Calculations on Nb substituting for Si in ThSi2-type YSi2 (space group I4_1/amd, tetragonal) (site fraction 1/20) with r2SCAN meta-GGA yield a substitution energy of 0.72 eV.